Simulation summary

Task: estimate the r2SCAN result for the 189Os Mössbauer parameters of Os<sub>3</sub>Eu<sub>2</sub>B<sub>5</sub> (C2).
Answer: mean IS (rel. to Ir-189 source) -0.53 mm/s

Task: estimate the r2SCAN result for Al<sub>3</sub>CuZr<sub>2</sub> (P6/mmm).
Answer: Bader partial charge averaged over Zr sites 1.22 e, Bader partial charge averaged over Cu sites -1.61 e and Bader partial charge averaged over Al sites -0.28 e

Q: What does r2SCAN give for U2PuN3 (Immm)?
A: The DOS at E<sub>F</sub> with SOC is 0.88 per eV per atom.

Q: What does HSE06 give for IrNaKF<sub>6</sub> (P312)?
A: The calculated E<sub>gap</sub> is 2.14 eV.

Task: estimate the r2SCAN result for PdNiCaAs<sub>2</sub> (I-4m2).
Answer: reflectivity at 450 nm 47 %, reflectivity at 550 nm 43 %, reflectivity at 633 nm 46 % and reflectivity at 650 nm 46 %

Task: estimate the HSE06 result for C<sub>20</sub>H<sub>28</sub>N<sub>6</sub>O<sub>6</sub>S<sub>2</sub> (P-1).
Answer: calculated minimum direct energy gap 3.81 eV and calculated band gap with SOC 3.81 eV

Task: estimate the r²SCAN+rVV10 result for SnAg<sub>2</sub>EuSe<sub>4</sub> (I222).
Answer: cell volume per atom 25.9 Å³ per atom

Task: estimate the r2SCAN result for BaF3 (Pmmn).
Answer: 5p orbital population per Ba atom (occupied states) 5.9, VBM-referenced center of mass of the occupied Ba 5p partial DOS -8.22 eV, 2p orbital population per F atom (occupied states) 5.6 and VBM-referenced center of mass of the occupied F 2p partial DOS -1.23 eV

Task: estimate the r²SCAN+U+rVV10 shifted to the HSE06 gap result for MnLiKBr<sub>6</sub> (P312).
Answer: static refractive index n(0) 2.27, electronic dielectric constant 5.13, index of refraction at 589 nm 2.31, static electronic birefringence 0.196, birefringence Δn at 589 nm 0.143 and direct-transition absorption onset at α = 1 × 10⁴ cm⁻¹ 1.43 eV

Task: estimate the r²SCAN+rVV10 result for C28H14F10N4 (P-1).
Answer: 2p orbital population per F atom (occupied states) 5.2 and VBM-referenced center of mass of the occupied F 2p partial DOS -6.77 eV

Q: What does r2SCAN give for Rh<sub>3</sub>Ti<sub>5</sub> (P4/mmm)?
A: The elastic tensor component C<sub>11</sub> is 248 GPa, the elastic tensor component C<sub>12</sub> is 153 GPa, the elastic tensor component C<sub>13</sub> is 141 GPa, the elastic tensor component C<sub>33</sub> is 237 GPa, the elastic tensor component C<sub>44</sub> is 82.9 GPa and the elastic tensor component C<sub>66</sub> is 79.9 GPa.

Q: What does r²SCAN+rVV10 give for NiYSrTe<sub>3</sub> (C2/m)?
A: The 4d orbital population per Y atom (occupied states) is 2.0, the 3d orbital population per Ni atom (occupied states) is 8.9, the mean energy of the filled nickel 3d states measured from the Fermi level is -1.77 eV, the 5s orbital population per Te atom (occupied states) is 1.8, the mean energy of the filled tellurium 5s states measured from the Fermi level is -11.45 eV and the 5p orbital population per Te atom (occupied states) is 4.8.

Q: What does r²SCAN+U give for Ti5O9 (P1)?
A: The Bader partial charge averaged over Ti sites is 2.27 e and the Bader partial charge averaged over O sites is -1.26 e.

Task: estimate the r2SCAN result for Sn<sub>3</sub>Ag<sub>3</sub>Ca (R-3).
Answer: 4d orbital population per Ag atom (occupied states) 9.8, mean energy of the filled silver 4d states measured from the Fermi level -5.14 eV, 5s orbital population per Sn atom (occupied states) 1.6, mean energy of the filled tin 5s states measured from the Fermi level -7.14 eV, 5p orbital population per Sn atom (occupied states) 3.0 and mean energy of the filled tin 5p states measured from the Fermi level -2.74 eV

Q: What does r²SCAN+rVV10 give for VMnS<sub>4</sub> (C2/m)?
A: The density of electronic states at ε<sub>F</sub> is 0.24 per eV per atom.

Task: estimate the r²SCAN+rVV10 result for FeCeCsSe<sub>3</sub> (Cmcm).
Answer: main component V<sub>zz</sub> of the EFG tensor at Cs 4.46 ×10²¹ V/m², (V<sub>xx</sub> − V<sub>yy</sub>)/V<sub>zz</sub> at the Cs site 0.88, unsigned quadrupole coupling constant (QCC) of Cs 0.370 MHz, Cs NQR frequency ν<sub>NQR</sub> (highest line) 0.073 MHz, main component V<sub>zz</sub> of the EFG tensor at Fe 13.6 ×10²¹ V/m² and (V<sub>xx</sub> − V<sub>yy</sub>)/V<sub>zz</sub> at the Fe site 0.72